Compound, Case, Theory, Remark, Result
aqueous oxidation of the Si-Sb bond of SiH2(OH)-SbH2 (a cluster model of antimony-doped silicon) by peracetic acid, "explicit solvation by 3 extra waters, 1 molar etchant, oxidation in more than one elementary step", ωB97M-V/SMD//B3LYP-D4, "this method missed its lab check; the change with temperature is unreliable; B3LYP-D4 and ωB97M-V disagree, so the saddle may be misplaced", "Gibbs energy barrier at 80 °C (largest rise from the reactants or any minimum reached first) 100.5 kJ/mol; log10 of the Eyring rate per bond in s⁻¹ (80 °C, 1 mol/L of etchant) -2.0"
the aqueous cleavage of the Si-N bond of Si(OH)3-NHCH3 (a cluster model of SiCN) by F⁻, "3 further explicit waters, etchant at 1 mol/L, associative path", ωB97M-V/SMD//B3LYP-D4, this method missed its lab check; the change with temperature is unreliable; ωB97M-V's Si-N barriers are far below those from measured etch rates, "Gibbs energy barrier at 80 °C (largest rise from the reactants or any minimum reached first) 53.9 kJ/mol; log10 of the Eyring rate per bond in s⁻¹ (80 °C, 1 mol/L of etchant) 4.9"
Si–C bond cleavage by HF in the low-k organosilicate cluster model SiF3-CH3 in aqueous solution, "2 additional explicit water molecules, 1 M etchant, associative mechanism", ωB97M-V/SMD//B3LYP-D4, this method missed its lab check; the change with temperature is unreliable, "Gibbs energy barrier at 80 °C (largest rise from the reactants or any minimum reached first) 152.5 kJ/mol; log10 of the Eyring rate per bond in s⁻¹ (80 °C, 1 mol/L of etchant) -9.7"
"aqueous-phase rupture of the Hf–N linkage in Hf(OH)3-NHHf(OH)3, a molecular model of surface-oxidised hafnium nitride, by H2O2 whose O–O bond stays unbroken", "extra explicit waters: 3, etchant: 1 M, path: new group binds to the metal first", ωB97M-V/SMD//B3LYP-D4, "this method missed its lab check; the change with temperature is unreliable; the metal has fewer neighbors than in many solids, so may react far more easily than its film; the metal may hold too few waters; ωB97M-V's barriers on metals are below measured ones; forms with a further bridge, which can be much lower, were left out", "Gibbs energy barrier at 80 °C (largest rise from the reactants or any minimum reached first) 61.9 kJ/mol; log10 of the Eyring rate per bond in s⁻¹ (80 °C, 1 mol/L of etchant) 3.7"
aqueous cleavage of the Si-Si bond of SiH2(OH)-SiH2BH3⁻ (a cluster model of boron-doped silicon) by OH⁻, "3 additional explicit water molecules, 1 M etchant, associative mechanism", ωB97M-V/SMD//B3LYP-D4, "this method missed its lab check; the change with temperature is unreliable; continuum solvation is poor at so high a charge; B3LYP-D4 and ωB97M-V disagree, so the saddle may be misplaced", "Gibbs energy barrier at 80 °C (largest rise from the reactants or any minimum reached first) 102.0 kJ/mol; log10 of the Eyring rate per bond in s⁻¹ (80 °C, 1 mol/L of etchant) -2.2"
reaction of HF2⁻(aq) with the silicon nitride model cage Si4(NH)6 that breaks the Si–N bond of Si(OH)-NH at one corner (remaining corners terminated with H), "adduct-free direct pathway, 1 M etchant, 3 added explicit waters", ωB97M-V/SMD//B3LYP-D4, this method missed its lab check; the change with temperature is unreliable; ωB97M-V's Si-N barriers are far below those from measured etch rates, "Gibbs energy barrier at 80 °C (largest rise from the reactants or any minimum reached first) 48.4 kJ/mol; log10 of the Eyring rate per bond in s⁻¹ (80 °C, 1 mol/L of etchant) 5.7"
Ge–Si bond oxidation in Ge(SiH3)(OH)2-SiH3 (SiGe cluster model) by aqueous HOCl, "explicit solvation by 3 extra waters, 1 molar etchant, oxidation in more than one elementary step", ωB97M-V/SMD//B3LYP-D4, this method missed its lab check; the change with temperature is unreliable; ωB97M-V's barriers for Ge and SiGe are far above those from measured etch rates, "Gibbs energy barrier at 80 °C (largest rise from the reactants or any minimum reached first) 76.6 kJ/mol; log10 of the Eyring rate per bond in s⁻¹ (80 °C, 1 mol/L of etchant) 1.5"
water-induced Ge–H bond scission in the GeH(GeH3)2–H cluster model of Ge in aqueous media, "1 further explicit water, in pure water, direct path with no adduct", ωB97M-V/SMD//B3LYP-D4, this method missed its lab check; the change with temperature is unreliable; ωB97M-V's barriers for Ge and SiGe are far above those from measured etch rates, "Gibbs energy barrier at 80 °C (largest rise from the reactants or any minimum reached first) 219.5 kJ/mol; log10 of the Eyring rate per bond in s⁻¹ (80 °C, in pure water) -19.6; Gibbs energy barrier at 160 °C (largest rise from the reactants or any minimum reached first) 230.4 kJ/mol; log10 of the Eyring rate per bond in s⁻¹ (160 °C, in pure water) -14.8"
reaction of F⁻ with the Ge(GeH3)(OH)2–H cluster model of Ge that breaks the Ge–H bond in water, "3 additional explicit water molecules, 1 M etchant, associative mechanism", ωB97M-V/SMD//B3LYP-D4, this method missed its lab check; the change with temperature is unreliable; ωB97M-V's barriers for Ge and SiGe are far above those from measured etch rates, "Gibbs energy barrier at 80 °C (largest rise from the reactants or any minimum reached first) 158.0 kJ/mol; log10 of the Eyring rate per bond in s⁻¹ (80 °C, 1 mol/L of etchant) -10.5"
Si–O bond cleavage in Si(OH)3-OSi(OH)3 (a cluster model of SiO2) by OH⁻ in aqueous solution, "no further explicit waters, etchant at 1 mol/L, associative path", ωB97M-V/SMD//B3LYP-D4, "this method missed its lab check; the change with temperature is unreliable; with so few waters the separated reactants lie too high, so the etchant seems too reactive", "Gibbs energy barrier at 80 °C (largest rise from the reactants or any minimum reached first) 39.2 kJ/mol; log10 of the Eyring rate per bond in s⁻¹ (80 °C, 1 mol/L of etchant) 7.1"
hydrolytic Si–N scission by the acid H3O⁺(aq) in a SiF3-NH2 cluster representing silicon nitride, "3 additional explicit water molecules, 1 M etchant, associative mechanism", ωB97M-V/SMD//B3LYP-D4, "this method missed its lab check; the change with temperature is unreliable; probably too high, as the hydronium must stay beside the bond; ωB97M-V's Si-N barriers are far below those from measured etch rates", "Gibbs energy barrier at 80 °C (largest rise from the reactants or any minimum reached first, even off the path) 65.7 kJ/mol; log10 of the Eyring rate per bond in s⁻¹ (80 °C, 1 mol/L of etchant) 3.1; Gibbs energy barrier at 160 °C (largest rise from the reactants or any minimum reached first, even off the path) 82.2 kJ/mol; log10 of the Eyring rate per bond in s⁻¹ (160 °C, 1 mol/L of etchant) 3.0"
"reaction SiH2(OH)-SiH3 + HF2⁻ (Si-Si cleavage, aqueous, Si cluster model)", "3 additional explicit water molecules, 1 M etchant, associative mechanism", ωB97M-V/SMD//B3LYP-D4, this method missed its lab check; the change with temperature is unreliable, "Gibbs energy barrier at 80 °C (largest rise from the reactants or any minimum reached first) 69.8 kJ/mol; log10 of the Eyring rate per bond in s⁻¹ (80 °C, 1 mol/L of etchant) 2.5"